DFT results

## MoO6Sr2V (Fm-3m)
r2SCAN meta-GGA results
remark: not the ground state; doubtful
formation energy per atom: -2.8 eV atom⁻¹

## As2Ga3InSb2 (Cmm2), +2% biaxial (001) strain at constant perpendicular cell length
DFT (PBE) results
minimum optical phonon frequency ω_min at the Γ point (imaginary modes negative): 52.89 1/cm

## Al2N3Sc (P3m1), +1% isotropic strain within the (0001) plane
AM05 results
mean atomic volume: 12 Å³ per atom

## GeSe4Sn (I-4), +1.5% biaxial (001) strain at constant perpendicular cell length
DFT (PBE) results
minimum optical phonon frequency ω_min at the Γ point (imaginary modes negative): 40.18 1/cm
average ε∞: 6.737
n∞ (orientational average): 2.595

## CaCl6LaNa (P312)
PET-MAD-S 1.6 (machine-learned potential) results
remark: without LO-TO splitting
highest-frequency Γ mode without LO–TO splitting: 268 1/cm

## MnVZr (Imma), uniaxially strained by -0.75% along [010]
DFT (PBE) results
density of states within about 0.2 eV of the Fermi energy: 0.847 states/eV per atom
strain energy per atom: 0.401 meV per atom
uniaxial tensile stress (negative in compression): -1.066 GPa

## Eu3STe2 (P-3m1)
DFT (PBE) results
minimum optical phonon frequency ω_min at the Γ point (imaginary modes negative): 60.97 1/cm

## sphalerite-type CdSe, uniaxially strained by -1.5% along [001]
PET-OMat-S (machine-learned potential) results
minimum optical phonon frequency ω_min at the Γ point (imaginary modes negative): 154.4 1/cm

## AlBNAs (Pmm2)
DFT (PBEsol) results
formation energy per atom: -0.3 eV atom⁻¹

## tetragonal SrZrO3 (I4/mcm)
DFT-LDA results
relative total energy (Pm-3m phase taken as zero): -54.09 meV per atom

## Ge3Si5 (Amm2)
DFT (PBEsol) results
mean atomic volume: 21 Å³ per atom

## O4SiSn (P2)
MACE-MPA-0 (machine-learned potential) results
remark: without LO-TO splitting
highest-frequency Γ mode without LO–TO splitting: 1008 1/cm